Crystal  System  Theory  Fermi-referenced Mo 3d5/2 XPS binding energy calibrated to a single measured peak [eV]  Molybdenum 3d5/2 core-electron binding energy shift (ΔCEBE) from the same level in the substrate [eV]
Mo(110), with half a layer of O in threefold hollows (2×1)  surface Mo atom (bonded to 2 O and 10 Mo, and to O of the adsorbate; 1.1 Å below the adsorbate-free surface's top heavy atom) beside intact adsorbed OH, coverage 0.89 per nm²  PBEsol ΔSCF on r2SCAN+rVV10 geometries  228.37  0.48